Calculated properties

1. rhombohedral lithium rhodium hydride (LiRhH2) [R-3m]: phonons alone in r²SCAN, at 300 K electronic mean free path ℓ at T = 300 K calculated with r²SCAN 7.7 nm
2. cubic strontium palladium silicide (SrPdSi) [P2_13]: phonons alone in r²SCAN, at 300 K electronic mean free path ℓ at T = 300 K calculated with r²SCAN 14.6 nm
3. trigonal intermetallic RhAuBi2 [P-3m1]: phonons alone in r²SCAN, at 300 K electronic mean free path ℓ at T = 300 K calculated with r²SCAN 5.4 nm
4. UIr3 [Pm-3m]: phonons alone in r²SCAN, at 300 K electronic mean free path ℓ at T = 300 K calculated with r²SCAN 4.4 nm
5. rhombohedral scandium bismuth arsenide (Sc2BiAs) [R-3m]: phonons alone in r²SCAN, at 300 K electronic mean free path ℓ at T = 300 K calculated with r²SCAN 18.7 nm
6. tetragonal intermetallic Sc2Mg2Cd3Zn [P-4m2]: phonons alone in r²SCAN, at 300 K electronic mean free path ℓ at T = 300 K calculated with r²SCAN 13.5 nm
7. hexagonal lithium scandium silicide (LiScSi) [P-62m]: phonons alone in r²SCAN, at 300 K electronic mean free path ℓ at T = 300 K calculated with r²SCAN 19.6 nm
8. tetragonal actinium platinum beryllium carbide (AcPt2Be2C) [I4/mmm]: phonons alone in r²SCAN, at 300 K electronic mean free path ℓ at T = 300 K calculated with r²SCAN 18.4 nm
9. L12 TiAl3 [Pm-3m]: phonons alone in r²SCAN, at 300 K electronic mean free path ℓ at T = 300 K calculated with r²SCAN 9.3 nm
10. hexagonal rhodium tin boride (Rh6Sn5B2) [P-62m]: phonons alone in r²SCAN, at 300 K electronic mean free path ℓ at T = 300 K calculated with r²SCAN 13.2 nm
11. orthorhombic YScSi2H2 [Amm2]: phonons alone in r²SCAN, at 300 K electronic mean free path ℓ at T = 300 K calculated with r²SCAN 14.6 nm
12. orthorhombic intermetallic Cu6AlSn [Pmm2]: phonons alone in r²SCAN, at 300 K electronic mean free path ℓ at T = 300 K calculated with r²SCAN 16.3 nm
13. BaCaRh2H6 [Fm-3m]: phonons alone in r²SCAN, at 300 K electronic mean free path ℓ at T = 300 K calculated with r²SCAN 30.1 nm
14. cubic intermetallic ScMgCd2 [Fm-3m]: phonons alone in r²SCAN, at 300 K electronic mean free path ℓ at T = 300 K calculated with r²SCAN 14.6 nm
15. rhombohedral Sr3Ge2C6H3 [R3m]: phonons alone in r²SCAN, at 300 K electronic mean free path ℓ at T = 300 K calculated with r²SCAN 24.0 nm
16. C54-TiSi2: phonons alone in r²SCAN, at 300 K electronic mean free path ℓ at T = 300 K calculated with r²SCAN 12.1 nm
17. tetragonal barium gold germanide (BaAuGe3) [I4mm]: phonons alone in r²SCAN, at 300 K electronic mean free path ℓ at T = 300 K calculated with r²SCAN 10.2 nm
18. hexagonal thorium sulfide (ThS) [P6_3/mmc]: phonons alone in r²SCAN, at 300 K electronic mean free path ℓ at T = 300 K calculated with r²SCAN 5.7 nm
19. cubic intermetallic BaCd [Pm-3m]: phonons alone in r²SCAN, at 300 K electronic mean free path ℓ at T = 300 K calculated with r²SCAN 6.3 nm
20. rhombohedral intermetallic LiMgIrAl [R-3m]: phonons alone in r²SCAN, at 300 K electronic mean free path ℓ at T = 300 K calculated with r²SCAN 14.8 nm
21. hexagonal intermetallic LiIr [P6_3/mmc]: phonons alone in r²SCAN, at 300 K electronic mean free path ℓ at T = 300 K calculated with r²SCAN 8.1 nm
22. Zr3O [R-3c]: phonons alone in r²SCAN, at 300 K electronic mean free path ℓ at T = 300 K calculated with r²SCAN 6.2 nm
23. tetragonal LaIr2GeSi [I4mm]: phonons alone in r²SCAN, at 300 K electronic mean free path ℓ at T = 300 K calculated with r²SCAN 11.6 nm
24. cubic rhodium beryllium germanide (Rh2BeGe) [Fm-3m]: phonons alone in r²SCAN, at 300 K electronic mean free path ℓ at T = 300 K calculated with r²SCAN 14.5 nm